First-principles data

1. initially bare W(110), then modified (added F: 4.7 per nm²), recoil ejection of WF from the surface, kick along the outward normal to the group WF as a whole with ligands that it shared with its neighbours, which has 10 W-W, 1 W-F and 1 F-W bonds to the surface and whose W lies 1.52 Å below the highest atom, 0.85 nm² cell at 0 K, one trajectory after a recoil of 11.75 eV: r2SCAN molecular dynamics local moment μ(WF) (within atomic spheres, t = 175.04 fs) 3.69 μB, local moment μ(WF) (within atomic spheres, t = 233.88 fs) 3.88 μB